DFT results

monoclinic Tl2Zn3Se4 (P2/c, No. 13)
functional: r²SCAN
ρ_calc: 6.62 g/cm^3
E_coh per atom: 2.75 eV atom⁻¹

cubic Mg3Bi2 (Ia-3, No. 206)
functional: r²SCAN
ρ_calc: 5.19 g/cm^3
ΔE vs. competing phases: -92 meV per atom
E_coh per atom: 2.26 eV atom⁻¹
experiment: Mg3Bi2 (P-3m1): density = 5.945 g/cm³ (298 K)

rhombohedral YCu3Te3 (R-3, No. 148)
functional: r²SCAN
magnetization M: 0.00 μB/atom

tetragonal MnInAlS4 (I-4, No. 82)
functional: r²SCAN
E_form: -1.04 eV atom⁻¹